Li3Ba2SrBi3 in P6_3/mcm, no. 193 by r²SCAN+rVV10 → volume 31.8 Å³/atom
RbNaCoMnSe3 in P-1, no. 2 by r2SCAN meta-GGA → volume 26.5 Å³/atom
Pd3SnO5 in Cmmm, no. 65, spin-restricted by r²SCAN+rVV10 → volume 12.5 Å³/atom
IrSbTe4 in P6_3/mmc, no. 194 by r²SCAN+rVV10 → volume 30.6 Å³/atom
FePdSnGeS4 in Pc, no. 7 by r²SCAN+rVV10 → volume 17.7 Å³/atom
Mg2ZrCr in P4/nmm, no. 129 by r2SCAN meta-GGA → volume 20.4 Å³/atom
InNbF8 in C2/c by r²SCAN+rVV10 → volume 14.0 Å³/atom
SrZrSi in Cmcm, no. 63 by r2SCAN meta-GGA → volume 28.6 Å³/atom